crystal  case  method  remark  oxygen-17 quadrupolar coupling C_Q [MHz]
amorphous InGaZnO4 of low density (4.75 g/cm³)  O atom (bonded to 1 In, 1 Ga and 1 Zn; 2.89 Å from the defect) at an O vacancy holding one H (charge -1; as H on metal; the missing O was bonded to 2 In and 1 Ga; nearest metals Ga at 1.8 Å, In at 2.2 Å, Zn at 2.7 Å, Ga at 3.0 Å and In at 3.2 Å)  HSE06 on r2SCAN geometries  such values missed their lab check; a learned potential made the glass; it may ionize in a larger cell; metals trap two of the electrons, and in HSE06 such forms are almost never as stable as charge +1  -3.50